Formula & System & Functional & Wiberg bond index of the Si–C bond to the leaving group & IAO charge on the central Si atom [e] & net atomic charge of the leaving C from IAO population analysis [e] & Forming-bond Si–O Wiberg index \\
\hline
first transition state in the aqueous oxidation of the Si-C bond of Si(OSiH3)2(OH)-CH3 (a cluster model of a low-k organosilicate) by HO2⁻ & 3 further explicit waters, etchant at 1 mol/L, multistep oxidation; at this point: Si-O forms & ωB97M-V/SMD//B3LYP-D4 & 0.80 & 1.80 & -0.92 & 0.16 \\